Computed values

| compound | space group | method | result |
|---|---|---|---|
| Ca2Pt3GaGe4 | P-4m2 | r2SCAN | reflectivity for light of wavelength 450 nm 48 %; reflectivity for light of wavelength 550 nm 49 %; reflectivity for light of wavelength 633 nm 54 %; reflectivity for light of wavelength 650 nm 56 % |
| AuC3NH5Cl | P21/m | r2SCAN+rVV10 shifted to the HSE06 gap | refractive index in the long-wavelength limit 1.85; ε∞ 3.42; refractive index at 589 nm 1.90; double refraction at long wavelengths 0.372; birefringence at a wavelength of 589 nm 0.402; νd 25 |
| BaSr2(PO4)2 | R-3m | r2SCAN | nearest-neighbour P–O distance 1.54 Å; nearest-neighbour Sr–O distance 2.55 Å; nearest-neighbour Ba–O distance 2.69 Å |
| FePt5 | C2/m | r2SCAN | N(EF) including spin-orbit coupling 0.78 per eV per atom; SOC-corrected cohesive energy 5.23 eV per atom |
| Li2PbTeO6 | R3 | r2SCAN | electron DOS effective mass 0.49 m0; 300 K effective density of conduction-band states NC 8.6e+18 cm⁻³; energy difference between the first and second conduction bands 4.48 eV; effective mass of holes 4.8 m0; hole DOS mass mdh 12 m0; valence band effective density of states Nv at room temperature 1e+21 cm⁻³ |
| Sr3CaPt2 | C2/m | r2SCAN | ΔHf -0.72 eV per atom |
| U(BH4)3 | Fm-3c | r2SCAN | U spin moment magnitude (with SOC) 2.31 μ_B; spin contribution to the total magnetic moment with SOC 2.91 μB per formula unit |
| BaSr3F8 | Pm-3m | HSE06 | calculated Eg (direct) 8.90 eV; calculated band-gap energy (incl. SOC) 8.60 eV |
| Zn2SnS4 | I-42m | r2SCAN shifted to the HSE06 gap | ordinary index no at 589 nm (E ⊥ c) 2.51; refractive index at 589 nm for light polarized along c 2.50 |
| CeMgRuRh | Pmmm | r2SCAN | CIELAB lightness L* 79; color coordinate a* 0.00; b* coordinate in CIELAB colour space 1; CIELAB chroma C* 2 |
| Sc4Ru2In5 | P2/m | r2SCAN | occupation n_5p per In atom 2.2; occupied In 5p band center relative to the Fermi level -2.73 eV |
| Mo5Pt3 | Cmmm | r2SCAN | density of states at the Fermi level 0.66 per eV per atom |
| Ni6GeSe2 | I4mm | r2SCAN | bulk resistivity times mean free path along the axis where the product is largest 124 ×10⁻¹⁶ Ω m²; transport spin polarization Pt 7 % |
| Ca3PdAg2 | P4/mmm | r2SCAN | average Bader volume per Ca atom 14.6 Å³; average Bader volume per Pd atom 32.0 Å³; average Bader volume per Ag atom 33.6 Å³ |
| La3CoGa5 | P-62m | r2SCAN | ΔHf -0.56 eV per atom |
| RhSi3As2 | P1 | r2SCAN shifted to the HSE06 gap | calculated absorption onset relative to the band gap 0.46 eV; direct-transition absorption onset at α = 10 × 10⁴ cm⁻¹ 1.66 eV; direct absorption coefficient at 589 nm 28 per μm; ideal solar cell efficiency for a 0.5 μm thick absorber with direct absorption only 19.3 % |
| C8H8S4 | P21/c | r2SCAN+rVV10 | E(VB) − E(VB−1) 0.00 eV |
| YCo3Ni2 | P6/mmm | r2SCAN | nickel electric field gradient (Vzz) 0.07 ×10²¹ V/m²; nickel electric field gradient (EFG) asymmetry parameter 0.00; Ni NQCC (absolute value) 0.261 MHz; highest NQR transition frequency for Ni 0.131 MHz |
| Co4GaAl3 | Pmmm | r2SCAN | second-order elastic constant C11 260 GPa; second-order elastic constant C12 114 GPa; second-order elastic constant C13 114 GPa; second-order elastic constant C22 368 GPa; second-order elastic constant C23 68.2 GPa; second-order elastic constant C33 368 GPa |
| MnPt3 | I4/mmm | r2SCAN | ΔHf -0.49 eV per atom |
| SrCaPI | R3m | r2SCAN+rVV10 | average electron effective mass 0.45 m0 |
| tin(II) sulfate (SnSO4) | Pnma | r2SCAN+rVV10 | tin electric field gradient (Vzz) -16.6 ×10²¹ V/m²; tin electric field gradient (EFG) asymmetry parameter 0.06; sulfur electric field gradient (Vzz) -2.17 ×10²¹ V/m²; sulfur electric field gradient (EFG) asymmetry parameter 0.66; S NQCC (absolute value) 3.64 MHz; highest NQR transition frequency for S 1.95 MHz |
| LaUO2I2 | P4mm | HSE06 | calculated energy band gap 1.80 eV |
| vanadium trifluoride (VF3) | C2/c | r2SCAN+U | electron effective mass along a direction 11° from the reciprocal axis c* 16 m0; electron effective mass me* at 11° from a 17 m0; electron effective mass along [010] 20 m0 |